Simulation summary

* In3Pt2 [C2/m]: HSEsol D(E) averaged from about 0.4 eV below to about 0.4 eV above E_F 0.188 states/eV per atom
* Ta5W [P-1]: HISS D(E) averaged from about 0.4 eV below to about 0.4 eV above E_F 0.826 states/eV per atom
* ZrWCoSi2 [F222]: DFT (r2SCAN) D(E) averaged from about 0.4 eV below to about 0.4 eV above E_F 0.603 states/eV per atom, spin polarisation near the Fermi level -15.48 %, maximum local spin moment 1.575 μB
* Co10SiGe [Imm2]: DFT (PBEsol) (remark: doubtful: it relaxed to a cell whose proportions differ from the given one's by over 8%) D(E) averaged from about 0.4 eV below to about 0.4 eV above E_F 1.207 states/eV per atom, spin polarisation near the Fermi level -48.64 %, Voigt–Reuss–Hill shear modulus 92.24 GPa, E_VRH 243.7 GPa, largest normal-mode wavenumber at the simulation cell's Brillouin-zone center 344.7 cm⁻¹, maximum local spin moment 1.349 μB
* HfMo3Zr2C2N4 [Amm2]: hybrid DFT (HSE06) D(E) averaged from about 0.4 eV below to about 0.4 eV above E_F 0.352 states/eV per atom
* RuPd3Al4 [Im-3m]: LAK D(E) averaged from about 0.4 eV below to about 0.4 eV above E_F 0.386 states/eV per atom
* W5Cu [Cmmm]: DFT-LDA D(E) averaged from about 0.4 eV below to about 0.4 eV above E_F 0.869 states/eV per atom
* cobalt(III) fluoride [R-3c]: WC D(E) averaged from about 0.4 eV below to about 0.4 eV above E_F 0.971 states/eV per atom, spin polarisation near the Fermi level -55.14 %, maximum local spin moment 2.321 μB; vs lab value: ordered moment 4.4 μB (for Co, 4.2 K)
* HfTa2V3C6 [P4/mmm]: HISS D(E) averaged from about 0.4 eV below to about 0.4 eV above E_F 0.344 states/eV per atom
* In3CrNi2O6 [C2/m]: hybrid DFT (HSE06) (remark: doubtful: this method may have relaxed the cell to another structure than the given one) D(E) averaged from about 0.4 eV below to about 0.4 eV above E_F 0.090 states/eV per atom, spin polarisation near the Fermi level 80.60 %
* TaPd3Si2 [P4/mmm]: HISS D(E) averaged from about 0.4 eV below to about 0.4 eV above E_F 0.447 states/eV per atom
* Pt5S3Se5Te2 [P3m1], -1% biaxial strain parallel to (0001): r2SCAN+rVV10 D(E) averaged from about 0.4 eV below to about 0.4 eV above E_F 0.230 states/eV per atom
* rhodium diphosphide [P21/c], same cell size and shape as AgP2: DFT (PBEsol) D(E) averaged from about 0.4 eV below to about 0.4 eV above E_F 0.641 states/eV per atom
* TaNbNi [Ima2]: DFT (PBEsol) D(E) averaged from about 0.4 eV below to about 0.4 eV above E_F 0.984 states/eV per atom, Voigt–Reuss–Hill shear modulus 76.52 GPa, E_VRH 205.8 GPa, largest normal-mode wavenumber at the simulation cell's Brillouin-zone center 332.8 cm⁻¹, E_mix (ref. Ta2Ni and Nb2Ni, both I4/mcm) 1.157 meV/atom, Poisson's ratio (Hill) 0.345
* PbGe2 [C2/m]: DFT (PBEsol) D(E) averaged from about 0.4 eV below to about 0.4 eV above E_F 0.313 states/eV per atom, largest normal-mode wavenumber at the simulation cell's Brillouin-zone center 269.5 cm⁻¹
* Cd3Sn3Se2Te4 [C2/m], on the lattice of Pb3Sn3Se2Te4: optB86b-vdW D(E) averaged from about 0.4 eV below to about 0.4 eV above E_F 0.172 states/eV per atom
* Li2Zn3Al [R-3m]: DFT (PBEsol) D(E) averaged from about 0.4 eV below to about 0.4 eV above E_F 0.263 states/eV per atom, largest normal-mode wavenumber at the simulation cell's Brillouin-zone center 389.3 cm⁻¹
* TaNb5S6 [P-31m], +3% biaxial strain parallel to (0001): LDA (VWN) D(E) averaged from about 0.4 eV below to about 0.4 eV above E_F 0.648 states/eV per atom
* Ta8AlGaGe2 [P422], -1.2% biaxial strain parallel to (001): AM05 D(E) averaged from about 0.4 eV below to about 0.4 eV above E_F 0.583 states/eV per atom
* ZrTi2SnS8 [P2/m], +0.75% biaxial strain parallel to (001): DFT-LDA D(E) averaged from about 0.4 eV below to about 0.4 eV above E_F 0.184 states/eV per atom
* BaCa4Zn [P4/mmm]: HSE12s D(E) averaged from about 0.4 eV below to about 0.4 eV above E_F 0.965 states/eV per atom
* Rh4Cu [I4/m]: WC D(E) averaged from about 0.4 eV below to about 0.4 eV above E_F 1.300 states/eV per atom
* Au3LiZn2 [P4/mmm]: DFT (r2SCAN) D(E) averaged from about 0.4 eV below to about 0.4 eV above E_F 0.246 states/eV per atom
* BaCaMo4O8 [Amm2], +3.6% uniaxial strain along [001], other dimensions held: r2SCAN+SOC D(E) averaged from about 0.4 eV below to about 0.4 eV above E_F 0.318 states/eV per atom, E(ε) − E(0) 16.22 meV/atom, stress along the uniaxial loading direction (positive for tension) 11.89 GPa
* ordered PbSi0.5Ge1.5 [P3m1]: DFT (r2SCAN) D(E) averaged from about 0.4 eV below to about 0.4 eV above E_F 0.129 states/eV per atom
* Ba2Cd2Au4ZnAg [C222]: HISS D(E) averaged from about 0.4 eV below to about 0.4 eV above E_F 0.352 states/eV per atom
* HfTa4Mo [P-1]: DFT (r2SCAN) D(E) averaged from about 0.4 eV below to about 0.4 eV above E_F 1.101 states/eV per atom, largest normal-mode wavenumber at the simulation cell's Brillouin-zone center 222.6 cm⁻¹
* Ni3Sb [Pm-3m]: DFT (r2SCAN) D(E) averaged from about 0.4 eV below to about 0.4 eV above E_F 0.762 states/eV per atom, largest normal-mode wavenumber at the simulation cell's Brillouin-zone center 250.5 cm⁻¹
* La3Y2LuSb3P3 [Cm]: r2SCAN+rVV10 D(E) averaged from about 0.4 eV below to about 0.4 eV above E_F 0.148 states/eV per atom
* HgMnSeTe [P3m1]: DFT (PBEsol) (remark: not the ground state) D(E) averaged from about 0.4 eV below to about 0.4 eV above E_F 0.274 states/eV per atom, spin polarisation near the Fermi level -69.06 %, maximum local spin moment 4.346 μB
* Si3O4 [Pbam]: AM05 D(E) averaged from about 0.4 eV below to about 0.4 eV above E_F 0.089 states/eV per atom
* Au2InO4 [I41/a], same cell size and shape as Cu2InO4: DFT (PBEsol) D(E) averaged from about 0.4 eV below to about 0.4 eV above E_F 0.407 states/eV per atom